Relaxed structures from a DFT study of these cases:
- Rh in place of one Ti atom 0.2 Å below the Si/Ti-terminated Ti5Si3(0001) surface
- Rh in place of one Ti atom 1.1 Å below the Si/Ti-terminated Ti5Si3(0001) surface
- Rh in place of one Ti atom 3.8 Å below the Si/Ti-terminated Ti5Si3(0001) surface
- Rh in place of one Ti atom 5.1 Å below the Si/Ti-terminated Ti5Si3(0001) surface

They can include metastable forms, forms that only their symmetry keeps from distorting, and reference structures, such as a clean host or a free molecule. Many lattices were held, and may come from another functional. Learned potentials proposed many of the starting structures, and made any amorphous part.

A slab (1 Rh, 18 Si and 27 Ti atoms), relaxed in rev-vdW-DF2 with the first 16 atoms held:
46
Lattice="7.4436 0 0 -3.7218 6.4463 0 0 0 26.3" pbc="T T F"
Si 2.915 0 5.5
Ti 5.585 0 5.5
Ti 0.929 1.609 5.5
Si -1.458 2.524 5.5
Si 2.264 3.922 5.5
Ti -2.793 4.837 5.5
Ti 3.722 2.149 6.776
Ti 0 4.298 6.776
Ti 1.858 0 8.052
Si 4.529 0 8.052
Ti -0.929 1.609 8.052
Si 1.458 2.524 8.052
Si -2.264 3.922 8.052
Ti 2.793 4.837 8.052
Ti 3.722 2.149 9.328
Ti 0 4.298 9.328
Si 2.925 0 10.619
Ti 5.598 0 10.6
Ti 0.925 1.598 10.604
Si -1.459 2.53 10.597
Si 2.263 3.916 10.597
Ti -2.797 4.848 10.605
Ti 3.727 2.156 11.873
Ti 0.004 4.289 11.873
Si 4.519 -0.001 13.145
Ti -0.921 1.595 13.136
Ti 2.801 4.85 13.139
Ti 1.854 -0.001 13.195
Si 1.464 2.531 13.154
Si -2.258 3.914 13.157
Ti 3.721 2.143 14.44
Ti 0.001 4.303 14.439
Ti 1.907 6.444 15.642
Ti 0.921 1.586 15.67
Si -1.461 2.548 15.689
Si 2.259 3.894 15.697
Ti -2.802 4.857 15.675
Si -0.701 6.446 15.761
Ti 0.03 4.203 17.15
Ti 3.766 2.241 17.151
Rh 1.83 0.001 17.859
Ti -0.87 1.507 18.036
Ti 2.846 4.93 18.043
Si 0.786 6.444 18.164
Si 1.495 2.409 18.283
Si -2.232 4.044 18.297

A slab (1 Rh, 18 Si and 27 Ti atoms), relaxed in rev-vdW-DF2 with the first 16 atoms held:
46
Lattice="7.4436 0 0 -3.7218 6.4463 0 0 0 26.3" pbc="T T F"
Si 2.915 0 5.5
Ti 5.585 0 5.5
Ti 0.929 1.609 5.5
Si -1.458 2.524 5.5
Si 2.264 3.922 5.5
Ti -2.793 4.837 5.5
Ti 3.722 2.149 6.776
Ti 0 4.298 6.776
Ti 1.858 0 8.052
Si 4.529 0 8.052
Ti -0.929 1.609 8.052
Si 1.458 2.524 8.052
Si -2.264 3.922 8.052
Ti 2.793 4.837 8.052
Ti 3.722 2.149 9.328
Ti 0 4.298 9.328
Ti 5.601 0.001 10.599
Ti 0.922 1.595 10.599
Si -1.461 2.534 10.605
Si 2.258 3.914 10.605
Ti 4.642 4.85 10.599
Si -0.797 6.445 10.605
Ti 3.722 2.149 11.877
Ti 0 4.297 11.874
Si 1.455 2.528 13.148
Si -2.26 3.922 13.148
Si 0.805 6.442 13.148
Ti -0.929 1.612 13.166
Ti 2.79 4.836 13.166
Ti -1.861 6.445 13.166
Ti 3.722 2.149 14.432
Ti 0 4.297 14.455
Si 2.954 0.016 15.738
Ti 5.633 0.02 15.658
Ti 0.923 1.558 15.658
Si 5.952 2.551 15.738
Si 2.258 3.88 15.738
Ti 4.609 4.868 15.658
Rh -0.001 4.297 17.023
Ti 3.721 2.148 17.129
Ti 1.708 0.064 18.046
Ti 6.533 1.447 18.046
Ti 2.923 4.934 18.047
Si 1.416 2.617 18.118
Si -2.163 3.91 18.118
Si 0.746 6.364 18.117

A slab (1 Rh, 18 Si and 27 Ti atoms), relaxed in rev-vdW-DF2 with the first 16 atoms held:
46
Lattice="7.4436 0 0 -3.7218 6.4463 0 0 0 26.3" pbc="T T F"
Si 2.915 0 5.5
Ti 5.585 0 5.5
Ti 0.929 1.609 5.5
Si -1.458 2.524 5.5
Si 2.264 3.922 5.5
Ti -2.793 4.837 5.5
Ti 3.722 2.149 6.776
Ti 0 4.298 6.776
Ti 1.858 0 8.052
Si 4.529 0 8.052
Ti -0.929 1.609 8.052
Si 1.458 2.524 8.052
Si -2.264 3.922 8.052
Ti 2.793 4.837 8.052
Ti 3.722 2.149 9.328
Ti 0 4.298 9.328
Ti 0.923 1.608 10.617
Si -1.457 2.526 10.607
Si 2.263 3.921 10.607
Ti -2.791 4.843 10.617
Si -0.805 6.445 10.607
Ti 1.868 6.442 10.617
Ti 3.722 2.149 11.875
Ti 0 4.298 11.866
Ti 1.821 0.024 13.141
Ti 6.512 1.565 13.141
Ti 2.832 4.857 13.141
Si 1.46 2.552 13.19
Si -2.242 3.906 13.191
Si 0.782 6.435 13.191
Ti 3.722 2.149 14.413
Rh 0 4.298 14.439
Si -1.465 2.581 15.611
Si 2.219 3.887 15.612
Si -0.754 6.425 15.612
Ti 5.648 0.03 15.657
Ti 0.924 1.54 15.657
Ti 4.593 4.876 15.658
Ti 3.722 2.149 17.098
Ti 0 4.297 17.143
Ti -0.941 1.643 17.995
Ti 2.769 4.809 17.996
Ti -1.828 6.439 17.996
Si 4.572 0.001 18.232
Si 1.438 2.486 18.231
Si 5.156 3.958 18.233

A slab (1 Rh, 18 Si and 27 Ti atoms), relaxed in rev-vdW-DF2 with the first 16 atoms held:
46
Lattice="7.4436 0 0 -3.7218 6.4463 0 0 0 26.3" pbc="T T F"
Si 2.915 0 5.5
Ti 5.585 0 5.5
Ti 0.929 1.609 5.5
Si -1.458 2.524 5.5
Si 2.264 3.922 5.5
Ti -2.793 4.837 5.5
Ti 3.722 2.149 6.776
Ti 0 4.298 6.776
Ti 1.858 0 8.052
Si 4.529 0 8.052
Ti -0.929 1.609 8.052
Si 1.458 2.524 8.052
Si -2.264 3.922 8.052
Ti 2.793 4.837 8.052
Ti 3.722 2.149 9.328
Ti 0 4.298 9.328
Si 2.957 0 10.648
Ti 5.594 0 10.585
Ti 0.919 1.574 10.588
Si -1.449 2.532 10.588
Si 2.273 3.914 10.589
Ti -2.803 4.873 10.588
Ti 3.759 2.179 11.861
Ti 0.037 4.267 11.861
Si 4.54 0 13.131
Ti -0.908 1.58 13.141
Si 1.495 2.482 13.125
Si -2.227 3.964 13.126
Ti 2.814 4.866 13.142
Rh 2.041 0 13.185
Ti 3.763 2.184 14.399
Ti 0.041 4.262 14.399
Si 2.99 0 15.604
Ti 5.615 0 15.666
Ti 0.9 1.556 15.652
Si -1.463 2.56 15.678
Si 2.259 3.887 15.677
Ti -2.822 4.891 15.651
Ti 3.72 2.145 17.094
Ti -0.002 4.301 17.094
Ti 1.857 0 17.972
Ti 6.49 1.631 18.064
Ti 2.768 4.814 18.064
Si 4.551 0 18.23
Si 1.432 2.488 18.218
Si 5.154 3.958 18.217
